Calculated properties

Crystal & Symmetry & System & Functional & Remark & Result \\
\hline
solution-phase oxidation by HO2⁻ of the Si–Si linkage in SiH2(SiH3)–SiH3 (a cluster mimicking silicon, with water as solvent) & - & stepwise oxidative pathway, 1 M etchant, 4 added explicit waters & DLPNO-CCSD(T)/CBS//B3LYP-D4 plus ωB97M-V/SMD solvation & this method missed its lab check & overall free-energy barrier ΔG‡ (25 °C, largest climb from the reactants or any earlier minimum) 43.7 kJ mol⁻¹; log10 of the reaction rate per bond in 1/s from the Eyring equation at 25 °C with 1 M etchant 5.1 \\
Y-doped tetragonal (P42/nmc) HfO2 with Y on 6.25% of cation sites and compensating vacancies on 1.56% of O sites & - & εxx = εyy = -3% referred to the polar phase's (111) plane, this phase's own lowest-energy orientation, one SQS realization, Hf30Y2O63 & HSE06 on r2SCAN+rVV10 geometries & the same calculation in r2SCAN+rVV10 missed its lab check; the tetragonal cell is distorted, and is tetragonal only on average & energy relative to the polar o-phase (Pca2_1) film -49.1 meV per formula unit \\
the reaction Al(CH3)2Cl* → Al(CH3)2* + Cl* on Al-terminated RuAl(100) precovered with 1.9 chd per nm² & - & 1.61 nm² cell, chd: 1,3-cyclohexadiene & optB88-vdW//rev-vdW-DF2 & the same calculation in rev-vdW-DF2 missed its lab check on clean surfaces' barriers & transition-state energy relative to the adsorbed reactant 0.53 eV; ETS − E(gas-phase reactant) -1.34 eV \\
HfZrO4 & Pc & Sc on Hf's site, polar orthorhombic phase, Hf and Zr in alternate (001) planes, charge +1, spin 1, about C1 symmetry, nucleus: O with 2 Zr at 2.06 to 2.14 Å and 1 Hf at 2.15 Å, 2.68 Å from the atom with the most spin & HSE06 & a lower, rearranged state exists & smallest-magnitude principal value of the ¹⁷O hyperfine tensor 0.70 MHz; oxygen-17 hyperfine interaction tensor eigenvalue with the middle absolute value 1.24 MHz; ¹⁷O principal hyperfine coupling constant (largest in magnitude) -9.67 MHz; core-polarisation term of the isotropic ¹⁷O HFCC 2.95 MHz \\
Si(111) terminated with one Br per outermost Si atom & - & etch step (*Si)3SiBr + Br(g) → (*Si)2SiBr2 + *Si• (Br• breaking the Si-Si back bond), surface area of 1.15 nm² per cell & HSE06-D3(BJ)//r2SCAN+rVV10 & not checked against measurements; the product isn't quite the equation's; without the halogen atom's spin-orbit coupling & reaction energy ΔE = E(product) − E(separated reactants), most favorable site found 1.34 eV \\
Ge(100)-(2×1), with one H on each dimer atom & - & reaction Ge-H* + GaMe3 → Ge-GaMe2* + CH4 (ligand exchange on a hydrogen-ended surface), 1.28 nm² cell & ωB97M-V//r2SCAN+rVV10 with a CCSD(T) cluster correction & not checked against measurements & activation energy from the adsorbed state 1.14 eV; energy of the transition state above the separated reactants 0.56 eV; Ea,rev (from adsorbed products) 1.86 eV; overall reaction barrier, maximum energy rise from any state to a subsequent state, including product desorption 1.14 eV \\
In-Ga-Zn oxide (amorphous, 2:3:1 metal atomic ratio) & - & In atom (bonded to 5 O; to 6 O without the defect; 2.25 Å from the defect) at an O vacancy with one H 2.9 Å away (charge -1; as H on metal; the missing O was bonded to 1 In and 2 Ga; the metals nearest to the vacant site are Ga at 1.4 Å, Ga at 1.6 Å, In at 2.2 Å, Ga at 2.8 Å and Ga at 3.5 Å) & r²SCAN & such values missed their lab check, which had only other elements; a learned potential made the glass; metals trap two of the electrons, and in HSE06 such forms are almost never as stable as charge +1 & ¹¹⁵In NMR quadrupolar coupling parameter C_Q 309 MHz; η (EFG) 0.68 \\
clean monoclinic ZrO2(-111) surface & - & C atom (bonded to 3 H and N; C-N 1.46 Å) of intact adsorbed Sn(NMe2)4, areal coverage of 0.75 per square nanometer & r2SCAN ΔSCF on r2SCAN+rVV10 geometries & not checked against measurements & shift in C 1s binding energy from that of C bonded to 3 H and N in tetrakis(dimethylamido)tin(IV) vapour -0.28 eV; initial-state C 1s binding-energy shift vs. C bound to 3 H and N in gas-phase TDMASn 1.16 eV; final-state component of the C 1s XPS shift relative to C with 3 H and N neighbors in gaseous tetrakis(dimethylamido)tin -1.44 eV \\
reaction Co(Me-amd)2* → Co(CH3NC(CH3)NCH2)(Me-amd)* + H* on Co/Si-terminated CoSi(100) precovered with 5.1 CH3 per nm² & - & 1.56 nm² cell, Me-amd: N,N'-dimethylacetamidinate & r2SCAN+rVV10//rev-vdW-DF2 & the same calculation in rev-vdW-DF2 missed its lab check on clean surfaces' barriers; the clean surface was searched harder than the layer; the slab's lower magnetic state isn't used; may be bound too weakly, as this method favours another spin; it binds differently on the clean surface & ΔΔE_TS (covered − clean, each vs. gas phase) 2.59 eV \\
rutile TiO2 & P42/mnm & Tc on Ti's site, charge +2, spin 1/2, about C2 symmetry, nucleus: O with 3 Ti at 1.90 to 2.04 Å, 3.57 Å from the atom with the most spin, mean of 2 alike & PBEsol on HSE06 geometries & - & isotropic part of the ¹⁷O hyperfine tensor 0.03 MHz; ¹⁷O anisotropic HFCC A_aniso (A∥ = A_iso + 2A_aniso) -0.80 MHz; spin-up minus spin-down electron count in the atom's Voronoi cell 0.003 electrons \\
trigonal Ni2Al3 & P-3m1, #164 & random distribution of Cl on the Ni sublattice, mean over directions with stationary atoms, defect-to-lattice-site ratio 6.0:100, or 15% of the nickel positions & PBEsol + Kubo-Greenwood & the lattice partly rebuilt itself on relaxing & ρ0 153 micro-ohm cm; concentration-normalised residual resistivity of the defects 26 μΩ cm per % of sites \\
bare Mo(110) & - & band of the symmetric Mo-C stretch of CH2 bonded to C and three Mo (mixed with the skeletal bend at CH2 bonded to C and three Mo; skeletal bend at Mo bonded to C and 10 Mo; one mode per cell) at the reacting site before the step Et* + H* → C2H6 (earlier: C2H6 dissociates at a bond to H), 1.1 nm² cell & r2SCAN+rVV10 & not checked against measurements & surface-normal component of the infrared intensity per cell 0.0 km/mol \\